{"compound": "Sr2InOsO6", "space_group": "P21/c", "system": "absolute temperature 600 K", "method": "r2SCAN", "phonon frequency below which 50% of the heat is carried [cm^-1]": 61, "phonon frequency below which 90% of the heat is carried [cm^-1]": 372}